Calculated properties

PBEsol on HSE06 geometries run on aluminium nitride (AlN), silicon substitutional on nitrogen, charge +1, spin 1, about Cs symmetry, nucleus: Al with 4 N at 1.86 to 2.27 Å and 1 Si at 2.41 Å, 2.41 Å from the atom with the most spin (remark: the isotropic part lacks core polarization) finished: a_iso(²⁷Al) = -0.63 MHz, ²⁷Al dipolar hyperfine coupling b (A_∥ = a_iso + 2b) = 6.25 MHz
PBEsol on HSE06 geometries run on α-aluminum(III) oxide (R-3c, No. 167), interstitial iron, charge +1, spin 3/2, about Ci symmetry, nucleus: Al with 6 O at 1.84 to 1.97 Å, 3.68 Å from the atom with the most spin, mean of 2 alike (remark: the isotropic part lacks core polarization) finished: a_iso(²⁷Al) = 2.45 MHz, ²⁷Al dipolar hyperfine coupling b (A_∥ = a_iso + 2b) = 0.49 MHz